First-principles data

The O atom (of those within 4 Å) whose 1s level changes most at an O vacancy holding one H (charge -1; with two electrons trapped on metals) in a-InGaZnO (In:Ga:Zn = 2:1:3) was studied in r²SCAN ΔSCF (remark: not checked against measurements; a learned potential made the glass; most sites may ionize in a larger cell; some sites aren't minima in HSE06; some sites include a lasting rearrangement of the glass; most sites are probably less stable than at charge +1), where its O 1s ΔBE spread (1σ over 25 sites) equals 0.42 eV. The O atom (of those within 4 Å) whose 1s level changes most at interstitial H (charge -1) in a-InGaZnO (In:Ga:Zn = 2:3:1) was studied in r²SCAN ΔSCF (remark: not checked against measurements; a learned potential made the glass; some sites aren't minima in HSE06; some sites include a lasting rearrangement of the glass; most sites probably have a lower form), where its O 1s ΔBE spread (1σ over 32 sites) equals 0.41 eV. A hydroxyl's O at interstitial H (charge +1) in amorphous Ga2O3 was studied in LAK ΔSCF on r²SCAN geometries (remark: a learned potential made the glass; some sites include a lasting rearrangement of the glass), where its O 1s ΔBE spread (1σ over 31 sites) equals 0.35 eV.